First-principles data

crystal; system; functional; remark; result
H at an interstitial site in amorphous Ga-Zn oxide (Ga:Zn = 1:2 at. ratio); independent structural model 3 with 156 atoms; r2SCAN meta-GGA; "a learned potential made the glass; the activation energy is too high, to judge by measurements"; long-range migration barrier from the lowest-energy site, charge state +1 1.48 eV
beta-gallia; oxygen–gallium divacancy, charge 0, spin 1/2, on the Ga site with 4 O at a mean 1.84 Å and the O site with 3 Ga at a mean 1.91 Å, about Cs symmetry, nucleus: Ga with 6 O at 1.91 to 2.14 Å, 1.98 Å from the atom with the most spin, mean of 2 alike; HSE06 hybrid DFT; -; "⁶⁹Ga quadrupole coupling constant 14.3 MHz; quadrupolar asymmetry parameter η_Q 0.05; net unpaired spin inside the atomic Voronoi polyhedron -0.007 electrons; N_s↑ − N_s↓ in the atom's PAW sphere -0.005 electrons; atomic p spin population ρ_p (PAW sphere) -0.008 electrons; d-orbital spin population in the atom's PAW sphere 0.001 electrons"